r2SCAN run on interstitial O in amorphous In2O3, at a site where it rests at charge 0 as a peroxide ion, with O bonded to In at 2.23 Å, In at 2.31 Å, In at 2.49 Å, and O bonded to In at 2.16 Å, In at 2.43 Å, Fermi level at the conduction band minimum, against ½O2 (remark: a learned potential made the glass; not checked against measurements, and a related check on crystals missed; a single hole may be bound too weakly; one site in one model) finished: formation energy of the defect in the -1 charge state = 0.81 eV
r2SCAN run on O interstitial in amorphous InGaZnO4, at a site where it rests at charge 0 as a peroxide ion, with O bonded to In at 2.15 Å, Ga at 2.20 Å, In at 2.30 Å, and O bonded to Ga at 1.95 Å, Zn at 2.13 Å, Fermi level at the conduction band minimum, against ½O2 (remark: a learned potential made the glass; not checked against measurements, and a related check on crystals missed; one site in one model; includes a lasting rearrangement of the glass) finished: formation energy of the defect in the -2 charge state = -0.48 eV
r²SCAN+rVV10//rev-vdW-DF2 run on MoO(C2H4)Cl2 adsorbed on Mo(110) (remark: the same calculation in rev-vdW-DF2 missed its lab check) finished: formation energy E_f with respect to solid molybdenum and gaseous CH4, HCl, H2O and H2 = -3.62 eV
rev-vdW-DF2 run on Ru(cyclo[CH2CHCHCHCHCH])(C6H6) adsorbed on Al-terminated RuAl(100) (remark: this method missed its lab check; some starts fell apart, so it may be short-lived) finished: formation energy with Ru(s), CH4(g) and H2(g) as reference states = 12.20 eV
r2SCAN run on O interstitial in amorphous In-Zn-O (In:Zn = 1:3), at a site where it rests at charge 0 as a peroxide ion, with O bonded to Zn at 1.94 Å, In at 2.17 Å, and O bonded to Zn at 1.98 Å, In at 2.24 Å, In at 2.63 Å, Fermi level at the conduction band minimum, against ½O2 (remark: a learned potential made the glass; not checked against measurements, and a related check on crystals missed; one site in one model) finished: formation energy of the defect in the 0 charge state = 0.78 eV
r2SCAN run on N on O's site in amorphous In-Zn oxide (In:Zn = 1:1), at an O site originally bonded to In at 2.08 Å, In at 2.09 Å, In at 2.26 Å, In at 2.33 Å, Fermi level at the conduction band minimum, against ½N2 and ½O2 (remark: a learned potential made the glass; not checked against measurements, and a related check on crystals missed; one site in one model) finished: formation energy of the defect in the +1 charge state = 5.79 eV
optB88-vdW//rev-vdW-DF2 run on C2H5 adsorbed at the (011) face of IrSi with Si termination (axis convention b < a < c) (remark: the same calculation in rev-vdW-DF2 missed its lab check) finished: ΔE_form (ref. CH4(g) and H2(g)) = 0.35 eV
optB88-vdW//rev-vdW-DF2 run on adsorbed Ta(NH2)I3 species on the N-terminated (10-11) facet of ε-phase TaN (remark: the same calculation in rev-vdW-DF2 missed its lab check; some starts fell apart, so it may be short-lived) finished: formation energy relative to Ta(s), HI(g), NH3(g) and H2(g) = -7.86 eV
RPBE//rev-vdW-DF2 run on adsorbed CH3CH2CH2C on the silicon-terminated (210) surface of TiSi (indexed with b < c < a) (remark: the same calculation in rev-vdW-DF2 missed its lab check) finished: ΔE_form (ref. CH4(g) and H2(g)) = 4.04 eV
optB88-vdW//rev-vdW-DF2 run on HfCpN adsorbed on Hf/N-terminated HfN(100) (remark: the same calculation in rev-vdW-DF2 missed its lab check; the program warned about an electronic state) finished: formation energy relative to Hf(s), CH4(g), NH3(g) and H2(g) = 3.56 eV
rev-vdW-DF2 run on SiH3 adsorbed on Si-terminated tetragonal MoSi2(112) precovered with 7.3 O per nm², 1.24 nm² cell (remark: this method missed its lab check on clean surfaces; the surface itself rearranges; the layer rearranges into a lower form than its reference; the layer has a lower arrangement that the search missed; may include a further rebuilding of the surface) finished: ΔE_form (ref. SiH4(g) and H2(g)) = -1.01 eV, adsorption energy difference from the bare surface (positive if weaker) = -0.22 eV
rev-vdW-DF2 run on cyclic CCH2CH2CHCHCH2CH2CH adsorbed on the Ru(0001) surface (remark: this method missed its lab check) finished: ΔE_form (ref. CH4(g) and H2(g)) = 6.01 eV
HSE06 (relaxed in HSE06) run on interstitial F in amorphous In-Ga-Zn oxide (In:Ga:Zn = 2:3:1), at a site where it rests at charge -1 as a fluoride ion, with F bonded to Ga at 1.90 Å, In at 2.32 Å, In at 2.39 Å, Fermi level at the conduction band minimum, against ½F2 (remark: a learned potential made the glass; not checked against measurements; one site in one model; the glass itself moved as HSE06 relaxed it) finished: formation energy of the defect in the -1 charge state = -2.74 eV
HISS run on oxygen interstitial (O_i) in a-In-Ga-Zn-O with In:Ga:Zn = 3:2:1, at a site where it rests at charge 0 as a peroxide ion, with O bonded to In at 2.35 Å, In at 2.38 Å, In at 2.44 Å, and O bonded to In at 2.13 Å, In at 2.17 Å, In at 2.43 Å, Fermi level at the conduction band minimum, against ½O2 (remark: a learned potential made the glass; not checked against measurements, and a related check on crystals missed; one site in one model) finished: formation energy of the defect in the 0 charge state = 1.16 eV, formation energy of the defect in the -2 charge state = -1.95 eV
DD-PBE0 run on peroxide-type STH defect (q = +2) in a-InGaZnO (In/Ga/Zn = 1/1/2), within a few Å of an O site at EV, initially d(O–Zn) = 1.82, 1.91 Å and d(O–In) = 2.14 Å, EF = EC, vs. defect-free film (remark: a learned potential made the glass; not checked against measurements, and a related check on crystals missed; one site in one model) finished: formation energy of the defect in the +2 charge state = 4.46 eV
optB88-vdW//rev-vdW-DF2 run on CH2NC/Cu(111) adsorption system (remark: the same calculation in rev-vdW-DF2 missed its lab check) finished: energy of formation from CH4(g), NH3(g) and H2(g) = 4.13 eV